Simulation summary

Mg32Si15As (space group Im-3m, cubic) by r2SCANh → volume 21 Å³/atom
(2 1 0)-oriented Cr3Si-type Nb3Rh surface by r2SCAN+rVV10 → work function 4.1 eV
ordered Mg0.75Zn0.25O (space group R-3m, rhombohedral) by r²SCAN → density 4.49 g/cm³, energy above competing phases 25 meV/atom, cohesive energy 4.86 eV/atom
Sr4SnO6 (space group R-3c, rhombohedral), ion: Mn4+ by r2SCAN+U, scaled to measurement → energy of Mn⁴⁺'s ²E line from r2SCAN+U 1.80 eV
Ti3VMo (space group P21/m), (10-2) surface by r²SCAN → surface energy 2.2 J/m2
Rb4AuI3 (space group Cmmm, orthorhombic) by r2SCAN+rVV10 → volume 47 Å³/atom
Ca3PbN (space group Pm-3m), (100) surface by RPBE → adsorption energy of N by RPBE 0.38 eV
(11-20)-oriented Hf6CoAl2 surface (space group P-62m, hexagonal), no spin by r²SCAN → surface energy 2.0 J/m2